A neutral As-on-Mn antisite in RbMnAs (space group P4/nmm) (24-atom cell) was studied in DFT (LDA), where its density of states N(E) averaged over approximately EF ± 0.4 eV equals 0.440 states/eV per atom, its spin polarization around the Fermi energy equals -13.03 %, its total spin moment ms of the cell equals 5.207 μ_B and its maximum local spin moment equals 3.804 μ_B.

A neutral vacant Na site (Va_Na) (site 1 of 2) in Na3LiI4 (space group Cmmm) (simulation box of 32 atoms) was studied in DFT-r2SCAN, where its theoretical largest energy gap near the Fermi level equals 4.624 eV and its theoretical HOMO-LUMO gap equals 0.000 eV.

Within DFT-HSE06, the (010) face of MgBeCd2Te4 (space group Cm) (8.8-Å-thick slab) is found to have a mean distance to the closest neighbouring atom of 2.597 angstrom, a z_max − z_min of the slab's atomic positions of 7.599 angstrom and a minimum nearest-neighbour distance of 2.383 angstrom.

Within DFT (LDA), a slab cut parallel to the (010) plane of PtNi2 (~11 Å thick, outermost Ni replaced by Co) is found to have a work function Φ of 5.4 eV.